DFT results

Within LDA on r2SCAN+rVV10 geometries, the (10-10)-plane 180° domain wall of wz-LiI (IDB*, zigzag orientation, biaxial strain ε = +3% in the plane normal to [0001]) (remark: not checked against measurements) is found to have a wall energy of 20.1 mJ/m² and a barrier for the whole wall to move one step of 42.4 mJ/m².
The reaction Hf(NMe2)4 → Hf(NMe2)3* + NMe2* (Hf(NMe2)4 = tetrakis(dimethylamido)hafnium) at a full inhibitor layer of bis(dimethylamino)dimethylsilane (bound by SiMe2(NMe2)2 + H* → SiC4H12N* + C2H7N; 1.4 per nm²) on Cu2O(100) with 5.6 bridging OH per nm² (a model of copper's native oxide) (1.43 nm² cell, gas at 10 Pa) was studied in transition-state theory on rev-vdW-DF2//r2SCAN+rVV10 (remark: not checked against measurements; from a constrained structure, not a true saddle; with estimated vibrations), where its log10 of the rate constant of the reaction from the adsorbed state in s⁻¹ (250 °C) equals -10.3.
Within DFT-HSE06, Mo on S's site in free-standing monolayer 2H-WS2 (remark: a lower bound, as the guest's own compounds aren't counted; not checked against measurements) is found to have a formation energy when neutral (W-rich, with Mo from bcc Mo) of 3.93 eV and a formation energy when neutral (S-rich, with Mo from bcc Mo) of 5.30 eV.
the gas-phase dissociation PhPO3H2 → Ph + PO(OH)2 (parent molecule: phenylphosphonic acid) was studied in r2SCAN-D4//ωB97X-D3(BJ) (remark: not checked against measurements), where its bond dissociation energy at 0 K equals 3.98 eV.
The reaction MoCl5 → MoCl4* + Cl* on amorphous MoO3 with 4.1 OH per nm² (a model of molybdenum's native oxide) (1.46 nm² cell) was studied in optB88-vdW//r2SCAN+rVV10 (remark: r2SCAN+rVV10 missed its lab check on barriers; from a constrained structure, not a true saddle; one patch of a glass that a learned potential made), where its activation barrier (from the adsorbed state) equals 0.32 eV and its transition-state energy (relative to the separated reactants) equals -0.88 eV.
An O atom (bonded to 1 Ga and 3 Zn; 3.81 Å from the defect) at interstitial H (charge -1; as a hydroxyl; nearest metals Zn at 2.3 Å, Zn at 2.4 Å, Ga at 2.5 Å, Zn at 2.5 Å and Zn at 2.6 Å) in amorphous gallium zinc oxide with an atomic Ga:Zn ratio of 1:5 was studied in LAK on r2SCAN geometries (remark: such values missed their lab check; a learned potential made the glass; it may ionize in a larger cell; metals trap two of the electrons, and in HSE06 such forms are almost never as stable as charge +1; includes a lasting rearrangement of the glass), where its quadrupole coupling C_Q of ¹⁷O equals -2.54 MHz.
The band of the Si-H stretch of SiH bonded to three Si (one mode per cell) at the reacting site before the step SiH3CH3(g) → SiH2CH3* + H* (at two bonded surface atoms (bare Si and bare Si)) on otherwise hydrogen-covered silicon (110) face (cell covering 1.3 square nanometres) was studied in r2SCAN+rVV10, where its mean length of the stretching bonds equals 1.493 Å and its Cartesian force constant between the bond's two atoms (along the bond) equals 16.0 eV/Å².
the gas-phase reaction In(NEtMe)3 + NH3 → In(NH2)(NEtMe)2 + HNEtMe was studied in transition-state theory on ωB97M-V//PBE0-D3(BJ) (remark: not checked against measurements; the saddle lies below the separated products; the reactants first form a complex; the barrier from the reactants' complex may be much higher), where its log10 of the rate per molecule in s⁻¹ under 100 Pa of the co-reactant (200 °C) equals 4.8, its log10 of the rate per molecule in s⁻¹ under 100 Pa of the co-reactant (300 °C) equals 4.3 and its log10 of the rate per molecule in s⁻¹ under 100 Pa of the co-reactant (400 °C) equals 3.9.
the sodium–yttrium neutral-atom pair in isolation (spin-polarized (unrestricted), lowest state found) was studied in scalar-relativistic r2SCAN, where its expectation value of S² (0.2 Å apart) equals 0.00, its expectation value of S² (0.25 Å apart) equals 0.00, its expectation value of S² (0.3 Å apart) equals 0.00, its expectation value of S² (0.35 Å apart) equals 0.00, its expectation value of S² (0.4 Å apart) equals 0.00 and its expectation value of S² (0.45 Å apart) equals 0.00.
the gas-phase dissociative ionization e⁻ + MoO2(OMe)2 → MoO(OMe)2⁺ + O + 2 e⁻ was studied in B2GP-PLYP-D3(BJ)//ωB97X-D3(BJ) (remark: not checked against measurements), where its thermochemical threshold energy at 0 K equals 13.82 eV.
Within rev-vdW-DF2, the reaction TaH2Cp2* → TaHCp2* + H* on Si-terminated TaSi2(10-12) (remark: this method missed its lab check; the barrier may be too low, as DFT didn't follow the whole path; the barrier may be far too high, as the path may not begin at the reactant's lowest pose) is found to have an activation barrier from the adsorbed reactant of 0.84 eV.
The reaction O-H* + MoCl5 → O-MoCl4* + HCl at a full inhibitor layer of CF3C2H4SH (bound by CF3C2H4SH + OH* → C3H4SF3* + H2O; 2.7 per nm²) on a-Al2O3 (7.2 OH/nm²) (cell footprint 1.11 nm²) was studied in rev-vdW-DF2//r2SCAN+rVV10 (remark: not checked against measurements; an unconfirmed saddle; one patch of a glass that a learned potential made; other bonds change too; the slab has a lower form), where its transition-state energy (relative to the separated reactants) equals 0.24 eV, its activation barrier (from the adsorbed state) equals 1.92 eV and its shift of the transition-state energy by the inhibitor (inhibited less uninhibited surface, each at its best site) equals 1.26 eV.
An In atom (neighbours O at 2.08, 2.10, 2.13, 2.14 and 2.42 Å; nearest metal In at 3.16 Å; 3.72 Å from the defect) at interstitial H (charge +1; as a hydroxyl; nearest metals In at 2.6 Å, In at 2.6 Å, In at 3.0 Å, In at 3.1 Å and In at 3.2 Å) in amorphous multicomponent oxide with In, Ga and Zn cations in a mole ratio of 10:1:1 was studied in DFT-r2SCAN (remark: not checked against measurements; a learned potential made the glass; includes a lasting rearrangement of the glass; without the cell's charged background, about 0.2 eV higher per unit of positive charge; with the core hole its sign may differ), where its initial-state In 1s binding-energy shift (relative to its element's mean in the defect-free film) equals 0.67 eV and its initial-state In 1s binding-energy shift (relative to the same atom without the defect) equals 0.40 eV.
Within ωB97M-V//ωB97X-D3(BJ), gaseous SeMeBr (name: bromo(methyl)selenium) is found to have a Br 4p share of the extra electron's orbital in the relaxed anion of 50 %, a Se 4p share of the extra electron's orbital in the relaxed anion of 46 % and a root-mean-square radius of the extra electron's orbital in the relaxed anion of 2.2 Å.
Within DFT-PBEsol, wurtzite Al0.67Sc0.33N with Lu on 12.5% of the cation sites (stress-free, one quasi-random Al26Sc16Lu6N48 cell, uniform polarization reversal through the layered hexagonal structure) (remark: not checked against measurements) is found to have a switching barrier of 41.7 meV per formula unit, an energy of the reversed state relative to the start, with the dopants left in place of 4.5 meV per formula unit and a spontaneous polarization (half the charge switched along c) of 90.8 μC/cm².
Within PBEsol ΔSCF on r2SCAN+rVV10 geometries, a C atom (bonded to 3 H and Si; one of 3 alike) of intact adsorbed SiHMe3 on pristine Cu(111) (at a coverage of 1.14/nm²) (remark: its lab check passed, but had no case like this; the hole is probably overscreened in this small cell) is found to have a core-level C 1s binding energy (from the Fermi level, calibrated to one measured line) of 284.55 eV.
A surface Ir atom (bonded to 9 Ir, and to S of the adsorbate; 0.1 Å above the adsorbate-free surface's top heavy atom) beside intact adsorbed BuSH on pristine Ir(111) (at a coverage of 0.98/nm²) was studied in RPBE ΔSCF on r2SCAN+rVV10 geometries (remark: its lab check passed, but had no case like this), where its core-level Ir 4f7/2 binding energy (from the Fermi level, calibrated to one measured line) equals 60.67 eV and its core-level Ir 4f7/2 binding-energy shift (relative to the substrate's own line) equals -0.13 eV.
Within harmonic transition-state theory on rev-vdW-DF2, the reaction AlH(CH3)2* + TaF5* → AlH(CH3)2F* + TaF4* on the Al-terminated Al3Ta(110) surface (remark: this method missed its lab check on barriers) is found to have a log10 of the forward rate constant in s⁻¹ (200 °C, per site at unit coverages) of 6.8, a log10 of the forward rate constant in s⁻¹ (300 °C, per site at unit coverages) of 8.0, a log10 of the forward rate constant in s⁻¹ (400 °C, per site at unit coverages) of 8.9 and a log10 of the backward rate constant in s⁻¹ (300 °C, per site at unit coverages) of 2.9.
Within DFT-r2SCAN, an O atom (bonded to 1 In and 3 Zn; 2.67 Å from the defect) at interstitial H (charge -1; as H on metal; nearest metals Zn at 1.6 Å, Zn at 1.9 Å, In at 2.9 Å, Zn at 3.0 Å and Zn at 3.0 Å) in amorphous indium zinc oxide with an atomic In:Zn ratio of 1:3 (remark: not checked against measurements; a learned potential made the glass; usually not the lowest form at this charge; without the cell's charged background, about 0.2 eV higher per unit of positive charge; with the core hole its sign may differ) is found to have an initial-state O 1s binding-energy shift (relative to its element's mean in the defect-free film) of -0.02 eV and an initial-state O 1s binding-energy shift (relative to the same atom without the defect) of -0.04 eV.
Within ωB97X-D3(BJ), gaseous Ni(NMe2)⁻ (triplet, anion of: (dimethylamido)nickel) (remark: a ground state's spin is unsure) is found to have a Ni-N distance of 1.865 Å.
Within r2SCAN+rVV10//rev-vdW-DF2, CH2NH on Si-terminated tetragonal WSi2(112) (remark: the same calculation in rev-vdW-DF2 missed its lab check) is found to have an adsorption energy (negative if bound) of -2.08 eV and a formation energy (against CH4(g), NH3(g) and H2(g)) of 0.61 eV.
Within DFT-HSE06, cation-codoped polar orthorhombic HfO2 containing Sc (9.38% of cation sites) and P (9.38% of cation sites) (fully relaxed, single Hf26Sc3P3O64 SQS) (remark: not checked against measurements) is found to have a theoretical band gap (counting any defect levels) of 5.58 eV.
Within r2SCAN+rVV10//rev-vdW-DF2, NH3 adsorbed on the Si-terminated CoSi2(111) surface (remark: the same calculation in rev-vdW-DF2 missed its lab check) is found to have an adsorption energy (negative if bound) of -1.08 eV.
Within r2SCAN+rVV10//rev-vdW-DF2, loss of one I atom from adsorbed AlClI3 to the surface, forming AlClI2* and I*, on Al-terminated Al3Ti(110) (remark: this method puts whole depositions too far uphill; a bond is so stretched that an adsorbate may be little more than its pieces) is found to have a reaction energy (each species adsorbed separately) of -0.90 eV.